With rev-vdW-DF2, we obtain for the reaction Co(acac)2* → Co(CH3C(O)CHC(CH2)O)(acac)* + H* on Co/Si-terminated CoSi(100) precovered with 14.1 Si per nm² (1.56 nm² cell, acac: acetylacetonate) (remark: this method missed its lab check on clean surfaces' barriers; the surface itself rearranges) a saddle-point energy with respect to the gaseous reactant of -1.10 eV and a coverage-induced shift of the transition-state energy from its clean-surface value, both relative to the gas phase of 1.18 eV.
With RPBE//rev-vdW-DF2, we obtain for Ni(CO)4 adsorbed on Ni/Si-terminated NiSi(111) precovered with 3.5 CH3 per nm² (1.16 nm² cell) (remark: the same calculation in rev-vdW-DF2 missed its lab check on clean surfaces; an adsorbed state may be short-lived; it binds differently on the clean surface) an E_ads − E_ads(clean surface), positive if weaker of -0.26 eV.
Calculations on Cl_S-doped HfS2 (P-3m1) at 2.08% site fraction, 6.2×10²⁰ Cl/cm³ (neutral dopants periodically arranged in the layered bulk, cell fixed to the undoped r2SCAN+rVV10 one, spin-orbit interaction omitted) with TASK on r2SCAN+rVV10 geometries (remark: the same calculation in HSE06 missed its lab check) yield a Drude effective mass of the dopant-free host with as many conduction electrons, modelled with rigid bands of 0.707 m₀ and an unscreened plasma energy Ep for an equal density of conduction electrons in the frozen band structure of the undoped crystal of 1.10 eV.
Calculations on the etch step (*O)2SiF2 + Cl(g) → (*O)SiClF2 + *O• (Cl• breaking the Si-O back bond, from the Si side; once the site has reacted with 1 HF) on a-SiO2 with an areal fluorine density of 4.1×10¹⁴ cm⁻² (starting geometry around one Si atom: Si-F bonds of 1.56 and 1.57 Å, Si-O bonds of 1.60 and 1.60 Å, in a cell of 1.45 nm²) with HSE06-D3(BJ)//r2SCAN+rVV10 (remark: this method missed its lab check on barriers; one patch of a glass that a learned potential made; one site of one small amorphous model; semilocal DFT tends to lower or remove radicals' barriers; the surface is metastable, as it has a lower form) yield an activation barrier relative to the adsorbed state of 1.41 eV and an overall activation energy, taken as the largest climb from any state to a later one of 1.41 eV.
Calculations on wurtzite GaN alloyed with Ca and Ge at 12.5% and 12.5% of the cation sites, respectively (zero pressure, one Ga36Ca6Ge6N48 SQS) with HSE06 hybrid DFT (remark: not checked against measurements) yield a static relative permittivity εr normal to c at constant strain of 10.06 and a static relative permittivity εr along c at constant strain of 10.84.
Calculations on the reaction Co(EtCp)* → Co* + (EtCp)* on Co/Si-terminated CoSi2(110) with r2SCAN+rVV10//rev-vdW-DF2 (remark: the same calculation in rev-vdW-DF2 missed its lab check) yield an intrinsic activation energy of the surface step, from the adsorbed reactant of 0.49 eV.
Calculations on the reaction Mo((CH3)3CN)2Cl2* + H* → Mo((CH3)3CN)2Cl* + HCl* on Mo(110) precovered with 11.4 H per nm² (A = 1.75 nm²) with optB88-vdW//rev-vdW-DF2 (remark: the same calculation in rev-vdW-DF2 missed its lab check on clean surfaces' barriers; only an estimate, as no saddle converged) yield an activation energy relative to the separately adsorbed reactants of 2.73 eV.
Calculations on a shorted capacitor of wurtzite AlN (0001) between NiAl(110) electrodes (8 cation planes thick, CsCl-type NiAl strained to fit the film, abrupt single-domain model, polarized from bottom to top, with one N moved from the film's outermost layer into the electrode at the bottom interface, one per 42 Å², neutral cell, planes counted from the interface that the polarization points away from) with r2SCAN+rVV10 (remark: not checked against measurements; the electrode is strained by up to 6.0%; an electrode reconstructed) yield a layer-projected DOS at the Fermi energy, cation layer 7 of 0.0030 per eV per cation and a layer-projected DOS at the Fermi energy, cation layer 8 of 0.022 per eV per cation.
Calculations on substitutional N on the O site neighboring substitutional Na on the Zn site in zinc oxide ZnO (charge +4, C1 symmetry, atom: the defect's N, with 2 O, 1 Zn and 1 Na as neighbours) with r2SCAN meta-GGA (remark: further local modes may be missing) yield a largest principal self-force constant with all other atoms frozen of 58.7 eV/Å², a self-force constant along the middle principal axis with the rest of the lattice frozen of 52.4 eV/Å² and a minimum principal value of the onsite force-constant tensor Φii (all other atoms clamped) of 4.68 eV/Å².
With HSE06 + one-dimensional multiphonon theory, we obtain for Cr on B's site in BN (space group F-43m) (net spin 3 μB at charge 0 and 4 μB at charge -1) (remark: such values missed their lab check badly, and real capture can be far faster) a σn (direct multiphonon, 300 K, q = 0) of 4.6e-17 cm², a σn (direct multiphonon, 150 K, q = 0) of 5e-17 cm², a σn (direct multiphonon, 450 K, q = 0) of 5.8e-17 cm², a Cn (300 K, direct multiphonon capture, defect charge q = 0 before capture) of 8.4e-10 cm³/s and a local Arrhenius activation energy of the electron-capture cross-section σn at about 300 K, trap charge 0 before capture of 0.01 eV.
With r2SCAN+rVV10, we obtain for perovskite-structured KNbO3 (+2% biaxially strained (111) film, Cm structure) (remark: not checked against measurements) an average K bond length of 2.852 Å, a minimum first-shell bond length R_min of K of 2.735 Å, an effective coordination number (ECN) of potassium of 11.7, a largest K displacement magnitude u_max from ideal positions of 0.13 Å, an average Nb bond length of 1.963 Å and a minimum first-shell bond length R_min of Nb of 1.888 Å.
With HSE06 hybrid DFT, we obtain for La on Hf's site next to interstitial H in HfO2 (space group Pca21) (charge -1, spin 1/2, about C1 symmetry, nucleus: O with 4 Hf at 2.10 to 2.29 Å and 1 H at 2.22 Å, 2.22 Å from the atom with the most spin) (remark: this charge is never the stable one; the electron may be partly the host's own) a Fermi contact hyperfine coupling a_iso of ¹⁷O of -32.7 MHz, a uniaxial hyperfine constant b of the oxygen-17 nucleus (A∥ = a + 2b) of -7.74 MHz, a ¹⁷O CQ of -1.37 MHz, an electric field gradient asymmetry parameter of 0.31, a Voronoi spin population of the atom of 0.047 electrons and a site-projected net spin of s character (PAW sphere) of 0.004 electrons.
Calculations on B_i at the Si core of the vacancy-type Frank partial in SiC (space group P63mc) (4H polytype, b = 1/4[0001], line direction ⟨11-20⟩, fault plane (0001), lowest-energy core found, one defect every 12.3 Å along the line) with r2SCAN meta-GGA (remark: this method missed its lab check in Si; the clean core has a lower form, which was corrected for) yield a segregation energy to the dislocation with EF at VBM + 0.57 eV, sign chosen so that positive means attraction of 3.41 eV and a segregation energy to the dislocation with EF at VBM + 1.74 eV, sign chosen so that positive means attraction of 4.61 eV.
With r2SCAN meta-GGA, we obtain for Nb migration by the vacancy mechanism in W (space group Pm-3n) (on W's site, paired with a vacancy of W) (remark: not checked against measurements) an energy barrier for migration parallel to [100] of 3.29 eV, an upper bound on the barrier to 3D long-range migration, Em of 3.49 eV, a highest transition-state energy among the impurity hops, referenced to the ground-state impurity–vacancy complex of 0.97 eV and a solute–vacancy binding enthalpy at 0 K (positive when the pair is bound) of 0.17 eV.
With r2SCAN+rVV10, we obtain for the polar Pca2₁ phase of ZrO2 with 6.25 cat.% Ga and compensating vacancies on 1.56% of O sites (uniform cation-plane-crossing switching path through Pbcm (oxygen crosses), (001) film, ε_biax = +1%, one quasirandom Zr30Ga2O63 cell) (remark: not checked against measurements) a polarization reversal barrier of 138.0 meV per formula unit, a relative energy of the reversed state (initial state = 0, dopants not redistributed) of 9.2 meV per formula unit and a c-axis spontaneous polarization, half the polarization change on switching of 73.0 μC/cm².
With LAK on r2SCAN geometries, we obtain for S-doped BAs (F-43m, 5.7×10²⁰ cm⁻³, 1.56% of As sites substituted) (periodically doped with neutral impurities, r2SCAN cell parameters from before doping, excluding SOC) (remark: not checked against measurements) a conduction band edge shift ΔEc on doping (lowest split level) of -0.080 eV, a Bloch spectral weight of the lowest-lying level of the split CB edge of 85 %, a conduction band edge shift ΔEc on doping (second-lowest split level) of -0.032 eV and an unfolding weight of the second CBM sublevel in order of increasing energy of 10 %.
With r2SCAN meta-GGA, we obtain for an O atom (bonded to 2 In and 2 Ga; 3.56 Å from the defect) at interstitial H (charge +1; as a hydroxyl; nearest metals Ga at 2.3 Å, Ga at 2.5 Å, Ga at 2.7 Å, In at 2.9 Å and In at 3.1 Å) in amorphous indium gallium oxide with an atomic In:Ga ratio of 1:5 (remark: not checked against measurements; a learned potential made the glass; without the cell's charged background, about 0.2 eV higher per unit of positive charge; with the core hole its sign may differ) an O 1s BE shift (initial state only) vs. mean O BE of the defect-free film of -0.30 eV and a defect-induced initial-state shift in the O 1s binding energy of the same atom of 0.28 eV.
Calculations on an O atom (bonded to 4 In; 3.38 Å from the defect) (the lower in coupling of 2 such) at interstitial H (charge +1; as a hydroxyl; nearest metals Zn at 2.4 Å, In at 2.6 Å, In at 2.7 Å, In at 3.0 Å and In at 3.1 Å) in amorphous In-Zn oxide (In:Zn = 5:1) with LAK on r2SCAN geometries (remark: such values missed their lab check; a learned potential made the glass) yield a ¹⁷O quadrupolar coupling constant C_Q of -2.39 MHz.
Calculations on monolayer NbOCl2 (NbOI2 type) (εxx = εyy = -2%, geometry optimized from a polar structure) with HSE06 on r2SCAN+rVV10 geometries (remark: not checked against measurements; it has no polar well) yield a VBM at S relative to the vacuum level above of -6.792 eV and a conduction band minimum at Y relative to the top vacuum level of -5.015 eV.
With HSE06 on r2SCAN geometries, we obtain for a Zn atom (neighbours O at 1.86, 1.88 and 1.91 Å; nearest metal Ga at 3.06 Å; 4.64 Å from the defect) at an O vacancy with two H 3.0 Å away (charge +1; as H2; the missing O was bonded to 1 Ga and 2 Zn; the metals nearest to the vacant site are Ga at 1.8 Å, Zn at 2.6 Å, Zn at 2.8 Å, In at 3.1 Å and Ga at 3.7 Å) in low-density amorphous InGaZnO4 (4.75 g/cm³) (remark: not checked against measurements; a learned potential made the glass; the structure isn't a minimum in HSE06; the isotropic part lacks core polarization; this form is never the stable one in HSE06) a ⁶⁷Zn isotropic hf coupling of 17.2 MHz, a principal ⁶⁷Zn hyperfine coupling constant of smallest magnitude of 16.4 MHz, a principal ⁶⁷Zn hyperfine coupling constant of intermediate magnitude of 16.9 MHz and a largest-magnitude ⁶⁷Zn A-tensor principal component of 18.2 MHz.
With optB86b-vdW on r2SCAN geometries, we obtain for Ru migration by the vacancy mechanism in OsAl (space group Pm-3m) (on Al's site, paired with a vacancy of Al) (remark: not checked against measurements; an upper bound; activation energies built on it missed their lab check) a migration barrier in all three dimensions of 4.34 eV and a highest transition-state energy among the impurity hops, referenced to the ground-state impurity–vacancy complex of 2.00 eV.
Calculations on an In atom (bonded to 6 O at 2.11 to 2.25 Å) in amorphous In-Ga oxide (In:Ga = 3:1) (defect-free, quenched sample 6) with r2SCAN meta-GGA (remark: such values missed their lab check, which had only other elements; a learned potential made the glass) yield a ¹¹⁵In nuclear quadrupole coupling constant (C_Q) of 148 MHz and a quadrupolar asymmetry parameter ηQ of 0.69.
Calculations on the surface reaction SiCl4(a) → SiCl3(a) + Cl(a) on the Si termination of TaSi2(10-12) in the presence of 11.8 preadsorbed Si atoms per nm² (A = 1.53 nm²) with rev-vdW-DF2 (remark: this method missed its lab check on clean surfaces' barriers; DFT didn't follow the whole path) yield an intrinsic activation energy of the surface step, from the adsorbed reactant of 0.53 eV and a saddle-point energy with respect to the gaseous reactant of 0.05 eV.
With r2SCAN meta-GGA, we obtain for the recoil ejection of SiHCl2 from the surface of Si(110), with one H on each top Si atom, then modified (added HCl: 3.2 per nm²) (kick along the outward normal to the group SiHCl2 as a whole, which has 1 Si-Si bond to the surface and whose Si lies 1.43 Å below the highest atom, 1.25 nm² cell at 0 K) (remark: Bader's method divides the host's own bonds unreliably) a Bader charge on the kicked Si atom before the kick of 1.87 e and a mean Bader charge on the bonded Si neighbors before the kick of 0.70 e.